InHfZr3AlN2 (P3m1) by SevenNet-0 (machine-learned potential) → shear modulus (Hill average) 43.44 GPa, Young's modulus (Hill average) 118.0 GPa, elastic constant C11 189.2 GPa, elastic constant C12 98.36 GPa, elastic constant C13 119.7 GPa, elastic constant C33 194.9 GPa
BaLi2Se2 (I4/mmm) by GGA-PBE → shear modulus (Hill average) 21.48 GPa, Young's modulus (Hill average) 54.09 GPa, elastic constant C11 84.29 GPa, elastic constant C12 8.13 GPa, elastic constant C13 21.28 GPa
MgSnN2 (P3m1) by LDA (remark: doubtful) → shear modulus (Hill average) 65.80 GPa, Young's modulus (Hill average) 168.2 GPa, elastic constant C11 232.5 GPa, elastic constant C12 94.13 GPa, elastic constant C13 66.77 GPa, elastic constant C33 220.9 GPa
Sc3BiO6 (R32), R3 order with 38% unlike pairs by MACE-MPA-0 (machine-learned potential) → shear modulus (Hill average) 61.56 GPa, Young's modulus (Hill average) 160.9 GPa, highest zone-centre vibration of the computed cell 645.0 cm⁻¹, energy relative to the R3 order with 50% unlike pairs 2.217 meV/atom, Poisson's ratio (Hill average) 0.307, longitudinal speed of sound in a polycrystal 6.299 km/s
KPtIn (F-43m) by SevenNet-0 (machine-learned potential) → shear modulus (Hill average) 18.97 GPa, Young's modulus (Hill average) 49.16 GPa, elastic constant C11 77.84 GPa, elastic constant C12 21.31 GPa, elastic constant C44 14.45 GPa, Poisson's ratio (Hill average) 0.296
PbSe (Fm-3m), on the lattice of SnSe by r²SCAN → shear modulus (Hill average) 34.40 GPa, Young's modulus (Hill average) 89.09 GPa, elastic constant C11 182.8 GPa, elastic constant C12 17.17 GPa, elastic constant C44 17.30 GPa; vs experimental value: unstrained PbSe (Fm-3m): C11 124 GPa (300 K); unstrained PbSe (clausthalite, Fm-3m): shear modulus 25.9 GPa; unstrained PbSe (rock salt, Fm-3m): Young's modulus 65.2 GPa (ultrasonic sound velocity), C12 19.8 GPa (195.8 K), C44 15.9 GPa (298 K)
Zr3Si3N8 (R-3m) by PET-MAD-S 1.6+D3(BJ) (machine-learned potential) → shear modulus (Hill average) 82.02 GPa, Young's modulus (Hill average) 220.6 GPa, elastic constant C11 346.6 GPa, elastic constant C12 193.5 GPa, elastic constant C13 147.2 GPa, elastic constant C33 470.1 GPa
AgAuSn8 (C222) by PET-OMat-S (machine-learned potential) → shear modulus (Hill average) 7.84 GPa, Young's modulus (Hill average) 22.32 GPa
In4PAsSb2 (Ama2) by SevenNet-0 (machine-learned potential) → shear modulus (Hill average) 12.58 GPa, Young's modulus (Hill average) 34.15 GPa, highest zone-centre vibration of the computed cell 280.4 cm⁻¹, energy relative to the I-4 order 3.990 meV/atom
Zn2NI (P3m1) by vdW-DF-cx → shear modulus (Hill average) 20.03 GPa, Young's modulus (Hill average) 53.28 GPa, elastic constant C11 135.2 GPa, elastic constant C12 49.18 GPa, elastic constant C13 15.07 GPa
Fe3CoNi2 (C2/m) by EAM (force field) → shear modulus (Hill average) 48.00 GPa, Young's modulus (Hill average) 129.2 GPa, Poisson's ratio (Hill average) 0.346, longitudinal speed of sound in a polycrystal 4.929 km/s, transverse speed of sound in a polycrystal 2.394 km/s, elastic Debye temperature 356.2 K
SnSi3 (P3m1) by LDA → shear modulus (Hill average) 48.37 GPa, Young's modulus (Hill average) 120.2 GPa, elastic constant C11 146.4 GPa, elastic constant C12 51.16 GPa, elastic constant C13 31.34 GPa, elastic constant C33 182.2 GPa
GaB3P4 (Amm2), Ima2 order by PET-OMat-S (machine-learned potential) → shear modulus (Hill average) 93.86 GPa, Young's modulus (Hill average) 225.1 GPa, highest zone-centre vibration of the computed cell 729.2 cm⁻¹, energy relative to the P-43m order 4.381 meV/atom
B1 KF by GGA-PBEsol → shear modulus (Hill average) 18.27 GPa, Young's modulus (Hill average) 46.45 GPa, elastic constant C11 71.47 GPa, elastic constant C12 15.08 GPa, elastic constant C44 13.56 GPa; vs experimental value: shear modulus 16.4 GPa, Young's modulus 41 GPa, C11 65.6 GPa (single crystal, 300 K), C12 15 GPa (rocksalt), C44 12.52 GPa (single crystal, 300 K)
GaAs (Pa-3), on the lattice of InAs by GFN1-xTB (tight binding) → shear modulus (Hill average) 25.11 GPa, Young's modulus (Hill average) 61.23 GPa, elastic constant C11 73.11 GPa, elastic constant C12 17.98 GPa, elastic constant C44 23.60 GPa, Poisson's ratio (Hill average) 0.219; vs experimental value: unstrained GaAs (F-43m): shear modulus 48.7 GPa, Young's modulus 117 GPa, Poisson's ratio 0.25
SnSi7 (P-43m) by GFN1-xTB (tight binding) → shear modulus (Hill average) 39.57 GPa, Young's modulus (Hill average) 102.8 GPa, elastic constant C11 124.5 GPa, elastic constant C12 65.49 GPa, elastic constant C44 48.14 GPa, Poisson's ratio (Hill average) 0.299